[DFT-LDA] La1 Pt1 in P6_3/mmc: computed band gap = 0.00 eV; vs observed: La1 Pt1 (Cmcm): band gap = 0 eV (a metal, no gap)
[PET-OMat-S (machine-learned potential)] Co3 Ni4 in I4/mmm (remark: without LO-TO splitting): highest Γ-point phonon frequency = 279 cm⁻¹
[r2SCAN meta-GGA] As3 Mo2 in C2/m: d_min(As–first shell) = 2.474 angstrom, d_max from As to its first coordination shell = 2.600 angstrom
[r2SCAN+D3(BJ)] Pt3 S4 Se6 Ti2 in P3m1, at 8 GPa: relative change in volume ΔV/V0 = -12.93 %
[EAM (force field)] gamma-titanium aluminide in P4/mmm: volume = 17.4 Å³/atom
[DFT-LDA] Ga2SeTe2 in R-3m: E_f = -0.22 eV per atom
[HSE06 hybrid DFT] F7 In1 K1 Tl1 in Imma, Imm2 site ordering, fraction of unlike pairs = 0%: computed band gap = 4.72 eV
[EAM (force field)] WCuNi6 in P4/mmm: bulk elastic modulus = 185 GPa
[RPA@r2SCAN] bismuth selenoiodide in P2_1/m: E_f = -0.52 eV per atom; vs observed: BiSeI (Pnma): formation enthalpy = -27.2 kcal/mol (vapour pressure measurement)
[r2SCAN meta-GGA] Hg1 Mg1 Se4 Sn2 in Imma, Imma site ordering, fraction of unlike pairs = 62%: E_f = -0.55 eV per atom
[HSE06 hybrid DFT] Al5 As5 Ga1 Sb1 in Pmm2, +3% shear, axes [100] and [010] (remark: doubtful): electron effective mass = 0.29 mₑ
[PET-OMat-S (machine-learned potential)] Ca2 F1 Ni1 O3 in P4/nmm: min. optical phonon freq. at Γ (imag. as negative) = 38.83 cm⁻¹
[r2SCAN meta-GGA] Cu2 Fe1 Ni9 in P4/mmm, uniaxial strain ∥ [001]: +2.4%: average strain perpendicular to the loading direction = -0.904 %
[r2SCAN meta-GGA] Ni1 Pt5 Si2 Sn1 in I-4m2: E_f = -0.61 eV per atom
[DFT (PBEsol)] Al1 Ga1 Pd2 Sr1 in I-4m2: density of states N(E) averaged over approximately EF ± 0.2 eV = 0.499 states/eV per atom
[rMS-RPBEl] Ca1 Nb1 S3 in Pm-3m: density of states N(E) averaged over approximately EF ± 0.2 eV = 0.280 states/eV per atom
[r2SCAN meta-GGA] Fe1 Pb1 Sn1 in Ima2, spin polarization neglected: volume = 19.3 Å³/atom
[DFT (PBEsol)] Br4 Na2 Zn1 in Cmmm, (001) biaxial strain, ε = +1%: electron effective mass = 0.37 mₑ
[r2SCAN meta-GGA] CaYZn2Ga4 in Amm2: density of states N(E) averaged over approximately EF ± 0.2 eV = 0.324 states/eV per atom
[rSCAN] S2 Se2 Sn1 Zr1 in P-4, at 6 GPa: electron effective mass = 0.51 mₑ
[MS0] Cd1 Cu2 S1 Sn1 Te3 in Cm (remark: doubtful: it includes the strain energy of another functional's geometry): E_f = -0.24 eV per atom
[HSE06 hybrid DFT] KTlMnSnI6 in R3: computed band gap = 2.16 eV
[r2SCAN meta-GGA] zinc selenide in P6_3/mmc: density of states N(E) averaged over approximately EF ± 0.2 eV = 0.075 states/eV per atom
[r2SCAN meta-GGA] Au3 Nb1 S3 Se1 in R3m: Debye characteristic temperature from elastic data = 187.8 K
[PBE0-1/3] CrSi2 in Fddd: absorption edge at α = 10 μm⁻¹ = 2.450 eV, reflectivity at 589 nm = 44.66 %, n at 589 nm = 5.029, 589 nm extinction coefficient = 0.011, n at 193 nm = 4.481, 193 nm extinction coefficient = 2.778; vs observed: CrSi2 (P6222): refractive index = 2.458 (at 400 nm, polycrystalline film)
[r2SCAN meta-GGA] MnB4 in Pnnm, -1.5% uniaxial strain along [001]: magnetic moment per atom = 0.14 μ_B/atom
[HISS] Sc8Pt4Cu2ZnCd in P2/m, -0.8% biaxial strain in the (001) plane: density of states N(E) averaged over approximately EF ± 0.4 eV = 0.425 states/eV per atom
[DFT (PBEsol)] Al1 Ga2 N2 P1 in Imm2: Hill shear modulus = 78.85 GPa, E_VRH = 199.0 GPa, Poisson's ratio from the Hill-averaged bulk and shear moduli = 0.262, empirically estimated Vickers hardness = 11.91 GPa, longitudinal sound velocity vl (polycrystalline) = 7.319 km/s, shear sound speed (polycrystalline) = 4.158 km/s
[optB88-vdW] Ge2 Ir1 Ni1 Si2 in R-3m (remark: doubtful: it includes the strain energy of another functional's geometry): E_f = -0.12 eV per atom
[DFT (PBEsol)] Cd1 Ge1 Li2 Se2 Te2 in Ama2: volume = 27.5 Å³/atom
[EAM (force field)] Ni4 Ta3 in I4/mmm (remark: doubtful: it relaxed to a cell whose proportions differ from the given one's by over 8%): min. optical phonon freq. at Γ (imag. as negative) = 57.74 cm⁻¹
[SevenNet-l3i5+D3(BJ) (machine-learned potential)] Bi2 S1 Se2 in R3m: Hill shear modulus = 16.05 GPa, E_VRH = 41.62 GPa, C11 = 71.45 GPa, C12 = 28.63 GPa, C13 = 24.02 GPa, C33 = 34.65 GPa